First-principles data

CCSD(T)//ωB97X-D3(BJ) predicts that gaseous GeMe3Br (name: bromotrimethylgermane) (remark: not checked against measurements; the ion is at best metastable; a dipole-bound anion wouldn't show in this basis) has an adiabatic electron affinity EA_ad (anion fragments into a weakly bound complex) of -0.17 eV. PBE0-D3(BJ)//ωB97X-D3(BJ) predicts that gaseous Cu(acac)(CNMe) (name: (acetylacetonato)(methyl isocyanide)copper) (remark: not checked against measurements; the ion is at best metastable; a dipole-bound anion wouldn't show in this basis) has an adiabatic electron affinity of 0.07 eV. PBE0-D3(BJ)//ωB97X-D3(BJ) gives gaseous NS (name: nitrogen monosulfide) (remark: this method's mean absolute error is over its lab check's limit) an adiabatic electron affinity of 1.40 eV. B2GP-PLYP-D3(BJ)//ωB97X-D3(BJ) gives gaseous RuH3 (name: ruthenium trihydride) (remark: not checked against measurements; a ground state's spin is unsure) an adiabatic electron affinity of 1.00 eV and a VDE (anion) of 1.00 eV. PBE0-D3(BJ)//ωB97X-D3(BJ) predicts that gaseous MoO2Cl(NH2) (name: amidochlorodioxomolybdenum) (remark: not checked against measurements; a structure keeps a stray imaginary mode) has an adiabatic electron affinity of 1.81 eV and a VDE (anion) of 2.74 eV. PBE0-D3(BJ)//ωB97X-D3(BJ) predicts that gaseous AlMe(OMe)2 (name: dimethoxo(methyl)aluminium) (remark: not checked against measurements; the ion is at best metastable) has an adiabatic electron affinity of 0.07 eV and a VDE (anion) of 1.00 eV. CCSD(T)//ωB97X-D3(BJ) predicts that gaseous NbO(OMe) (name: methoxooxoniobium) (remark: not checked against measurements; a ground state's spin is unsure) has an adiabatic electron affinity of 1.08 eV and a VDE (anion) of 1.28 eV. ωB97M-V//ωB97X-D3(BJ) gives gaseous CHCC (remark: not checked against measurements; a ground state's spin is unsure) an adiabatic electron affinity of 1.90 eV.